compound & symmetry & case & method & remark & result \\
\hline
CuAgSb (1 0 0) surface & P4/nmm & slab thickness = 12.5 Å & DFT-PBEsol & - & density of states within about 0.2 eV of the Fermi level 0.343 states/eV per atom \\
AgNiMg2 (1 1 0) surface & Fm-3m & slab thickness = 11.1 Å & DFT (r2SCAN) & - & density of states within about 0.2 eV of the Fermi level 0.430 states/eV per atom \\
RuCoSrGe2 (1 0 0) surface & I-4m2 & slab thickness = 6.2 Å & r2SCAN+rVV10 & - & density of states within about 0.2 eV of the Fermi level 0.686 states/eV per atom \\
BaMnP & P4/nmm & - & hybrid DFT (HSE06) & - & density of states within about 0.2 eV of the Fermi level 0.410 states/eV per atom; spin polarisation near the Fermi level -30.18 %; largest spin moment on one atom 2.455 μB \\
Al3CuRu2 (1 0 0) surface & P4/nmm & slab thickness = 10.6 Å & v2-sregTM & doubtful & density of states within about 0.2 eV of the Fermi level 0.408 states/eV per atom \\
SnSi3CGe3 & Amm2 & (010) surface, 20.6 Å film & DFT (LDA) & doubtful: the cells may differ in a second way, such as a distortion that only some of them made, so their differences needn't come from the stated change & density of states within about 0.2 eV of the Fermi level 0.266 states/eV per atom \\
SnGa2Co2 (0001) surface & P-3m1 & slab thickness = 14.6 Å & DFT (r2SCAN) & - & density of states within about 0.2 eV of the Fermi level 0.742 states/eV per atom \\
BaAu2GaGe & P4/nmm & (100) surface, 9.2 Å film & DFT (LDA) & - & density of states within about 0.2 eV of the Fermi level 0.555 states/eV per atom \\
Y6BiSe5 & C2/m & (010) surface, 6.1 Å film & BEEF-vdW & - & density of states within about 0.2 eV of the Fermi level 0.722 states/eV per atom \\
Ni2Si & Pmmn & (010) surface, 9.4 Å film & hybrid DFT (HSE06) & - & density of states within about 0.2 eV of the Fermi level 0.370 states/eV per atom \\
LaYCu2Si2 & P-3m1 & - & MS-PBEl & - & density of states within about 0.2 eV of the Fermi level 0.369 states/eV per atom \\
FeTaTi2 (1 1 0) surface & P4/mmm & slab thickness = 8.4 Å & DFT (r2SCAN) & - & density of states within about 0.2 eV of the Fermi level 0.888 states/eV per atom \\